Simulation summary

At the DD-PBE0 on HSE06 geometries level, the Ga–vacancy pair (V_Si–Ga_Si) in diamond cubic Si (charge -1, spin 1, about C3v symmetry, nucleus: Si with 4 Si at 2.36 to 2.37 Å, 3.98 Å from the atom with the most spin, mean of 3 alike) shows a Voronoi spin population of the atom of 0.025 electrons.